According to r²SCAN, a self-localized electron in tetragonal GaO in #92 has a self-trapping energy of 0.31 eV, an energy level below the conduction band minimum of 1.68 eV, a lattice deformation energy of 1.37 eV and a hopping barrier of 0.31 eV. According to r²SCAN, a hole trapped by its own lattice distortion in quartz-type BAsO4 has a self-trapping energy of 0.77 eV, an energy level above the valence band maximum of 2.06 eV, a lattice deformation energy of 1.29 eV and a hopping barrier of 0.37 eV. At the r²SCAN level, a self-localized electron in cubic Sc3Ga5O12 in #230 shows a self-trapping energy of 0.24 eV, an energy level below the conduction band minimum of 1.01 eV and a lattice deformation energy of 0.77 eV. At the r²SCAN level, a self-localized electron in tetragonal SrGe2P2 in #105 (remark: no self-trapped carrier was found) shows a self-trapping energy of 0.00 eV. According to r²SCAN, a self-localized electron in rhombohedral CdZn4Se5 in #160 (remark: no self-trapped carrier was found) has a self-trapping energy of 0.00 eV. At the r²SCAN level, a hole trapped by its own lattice distortion in tetragonal AgBSe2 in #122 (remark: no self-trapped carrier was found) shows a self-trapping energy of 0.00 eV. According to r²SCAN, a hole trapped by its own lattice distortion in tetragonal Sr3Ga2O6 in #139 has a self-trapping energy of 0.24 eV, an energy level above the valence band maximum of 0.82 eV and a lattice deformation energy of 0.58 eV. At the r²SCAN level, a hole trapped by its own lattice distortion in orthorhombic Mg2C3 in #58 (remark: no self-trapped carrier was found) shows a self-trapping energy of 0.00 eV. According to r²SCAN, a self-localized electron in NZP-type RbZr2(PO4)3 has a self-trapping energy of 0.84 eV, an energy level below the conduction band minimum of 1.95 eV, a lattice deformation energy of 1.11 eV and a hopping barrier of 0.31 eV. According to r²SCAN, a self-localized electron in monoclinic BiCdS2Br in #12 (remark: no self-trapped carrier was found) has a self-trapping energy of 0.00 eV. At the r²SCAN level, a self-localized electron in monoclinic Rb2Na3ReO6 in #12 shows a self-trapping energy of 0.60 eV, an energy level below the conduction band minimum of 1.51 eV and a lattice deformation energy of 0.91 eV. At the r²SCAN level, a self-localized electron in t-LaNbO4 shows a self-trapping energy of 0.74 eV, an energy level below the conduction band minimum of 1.70 eV, a lattice deformation energy of 0.96 eV and a hopping barrier of 0.30 eV.